Calculated properties

Within DFT (r2SCAN), orthorhombic Cs2RuCl2F4 (space group Fmmm) is found to have a formation energy of -2.3 eV/atom.

Within r2SCAN+rVV10, Na2Sr3Cl8 (space group C2/m) is found to have a hole mass (along [101]) of 1.9 m_e, a hole mass (along b) of 10 m_e and a hole mass (at 24° from c) of 14 m_e.